Calculated properties

formula & system & theory & remark & result \\
\hline
P-43m Cu3TaS4(100) on I-4 ZnAl2Se4(001) & - & r2SCAN+rVV10 with HSE06 band edges & - & valence offset (film less substrate) -0.57 eV; conduction offset (film less substrate) -0.96 eV \\
ZrIr$_{2}$–H-terminated diamond(110) interface & - & r2SCAN with HSE06 band edges & this method failed its lab check & electron barrier 4.44 eV; hole barrier 0.86 eV \\
HfNBr on In2Se3-tet & - & r2SCAN+rVV10 with HSE06 band edges & this method failed a lab check: barrier for holes & hole barrier from the lower sheet into the upper 1.508 eV \\
Nb5Si3 on Si(111), with segregated Te & - & r2SCAN with HSE06 band edges & this method failed its lab check & electron barrier 0.33 eV; hole barrier 0.79 eV \\
PtSi(101) [Pnma]/InGaAs$_{2}$(112) [P$\bar{4}$m2] [zincblende (110)] stack & - & r2SCAN+rVV10 & this method failed a lab check: work of separation & work of separation 1.36 J/m² \\
Zn(0001) [P6$_{3}$/mmc]/Sr$_{3}$GeO(010) [Pnma] stack & - & r2SCAN+rVV10 & - & shortest distance across 1.98 Å; interface dipole 1.70 eV \\
ZrMo$_{2}$–ZnO(10$\bar{1}$0) interface & - & r²SCAN & - & interface energy -1.81 J/m² \\
β-Al$_{1.25}$In$_{0.5}$Ga$_{0.25}$O$_{3}$/β-Ga$_{2}$O$_{3}$ heterostructure, coherently strained to (010)-oriented β-Al$_{0.5}$In$_{0.25}$Ga$_{1.25}$O$_{3}$ & - & a dielectric-dependent hybrid + spin-orbit coupling & this method failed a lab check: barrier for holes & hole barrier from the first layer into the second -0.134 eV \\
largely disordered IrTi/a-Al$_{2}$O$_{3}$, with 4.5 O/nm² at the interface & - & r²SCAN & a learned potential made the glass & work function of the parted electrode 4.142 eV \\
AlGa$_{3}$N$_{4}$(010) [Cm] [wurtzite (11-20)] covered by Bi$_{4}$Ge$_{3}$O$_{12}$(100) [I$\bar{4}$3d] & - & r2SCAN+rVV10 with HSE06 band edges & - & valence offset (film less substrate) -0.82 eV \\
TlCl(110) [Pm$\bar{3}$m]/SrTa$_{2}$O$_{6}$(100) [Pnma] stack & - & r2SCAN+rVV10 & - & work of separation 0.91 J/m²; shortest distance across 2.50 Å; interface dipole -0.28 eV \\
Si(110) [Fd$\bar{3}$m] covered by InGaP$_{2}$(100) [P$\bar{4}$m2] [zincblende (110)], fit 3 & - & r2SCAN+rVV10 with dielectric-dependent hybrid r2SCAN band edges & not checked against measurements & valence offset (film less substrate) -0.26 eV; conduction offset (film less substrate) 0.52 eV \\
Au(111) [Fm$\bar{3}$m]/TiO$_{2}$(101) [I4$_{1}$/amd] stack & - & r2SCAN+rVV10 & - & shortest distance across 2.44 Å; interface dipole 0.10 eV \\
Fm-3m InTe(111) on Pnma MoO3(100) & - & r2SCAN+rVV10 & - & shortest distance across 2.45 Å; interface dipole -2.50 eV \\
oxygen in an interstitial site at the interface of a CoSi$_{2}$(001) film on Si(001), the interface having half a plane of Co atoms & 1.69×10¹⁴ atoms/cm² & r²SCAN & the contact is strongly strained; an idealized interface; this method failed its lab check & segregation energy (from the interior of Si) -0.49 eV; segregation energy (from the interior of CoSi2) -1.74 eV; partition energy (inside CoSi2 less inside Si) 1.25 eV \\
Pm-3m HoMg(111) on P-3m1 HfS2(0001) & - & r2SCAN+rVV10 with HSE06 band edges & this method failed a lab check: a barrier's change between two metals on one substrate; 4f levels left out & electron barrier 0.32 eV; hole barrier 1.53 eV \\
Pt(001) deposited on BaSO$_{4}$(001) (baryte structure) & - & r2SCAN+rVV10 & this method failed a lab check: a work of adhesion's change between two substrates & work of separation 0.63 J/m²; work of adhesion (at most twice the metal's surface energy) 0.63 J/m²; contact angle 139 degrees \\
MoN(11$\bar{2}$0) [P6$_{3}$mc]/La$_{4}$Ti$_{3}$O$_{12}$(0001) [R$\bar{3}$] stack & - & r2SCAN+rVV10 & this method failed a lab check: work of separation & work of separation 2.35 J/m² \\
Si0.84375Ge0.15625/Ge on Si0.84375Ge0.15625(001) & - & HSE06 + spin-orbit coupling & - & electron barrier from the first layer into the second 0.363 eV; hole barrier from the first layer into the second -0.887 eV; theoretical first layer's gap 1.061 eV; theoretical second layer's gap 0.537 eV \\
4H-SiC with an a-Zn$_{0.9}$Zr$_{0.1}$O$_{1.1}$ overlayer & - & r2SCAN with hybrid band edges & a learned potential made the glass & hole barrier 1.702 eV \\
TaV$_{2}$–Si(100) interface & - & r2SCAN with HSE06 band edges & this method failed its lab check & electron barrier 0.45 eV; hole barrier 0.67 eV \\
AlInAs$_{2}$(112) [P$\bar{4}$m2] [zincblende (110)] covered by AlAs(110) [F$\bar{4}$3m] & - & HSE & not checked against measurements & valence offset (film less substrate) -0.48 eV; conduction offset (film less substrate) 0.08 eV \\
Fm-3m Au(111) on P-1 Te3SeO8(001) & - & r2SCAN+rVV10 & this method failed a lab check: work of separation & work of separation 0.40 J/m² \\
LuSi–Si(100) interface, with Al segregation & - & r2SCAN with HSE06 band edges & this method failed its lab check & electron barrier 0.30 eV; hole barrier 0.82 eV \\